First-principles data

Compound, Case, Functional, Mo-C distance (reacting bond in the first reactant) [Å], Mo-C Mayer bond order (reacting bond in the first reactant), Hirshfeld charge on the Mo in the first reactant [e], H-N distance (reacting bond in the second reactant) [Å], H-N Mayer bond order (reacting bond in the second reactant)
gas-phase reaction Mo(MeCp)(CO)2(NO) + Si(NH2)4 → Mo(NHSi(NH2)3)(CO)2(NO) + MeCpH, second reactant: a molecular model of an amino group; surface modeled: silicon nitride; MeCpH: 1-methylcyclopentadiene, ωB97X-D3(BJ), 2.33, 1.75, 0.35, 1.01, 0.95